Computed values

We ran PET-OMat-S+D3(BJ) (machine-learned potential) on ordered W$_{0.5}$Mo$_{0.5}$S$_{2}$ (space group P$\bar{6}$m2) (+4.5% biaxial strain in the (0001) plane) and found that its E$_{strain}$ is 56.25 meV per atom and its mean in-plane stress σ$_{∥}$ (positive = tensile) is 10.85 GPa.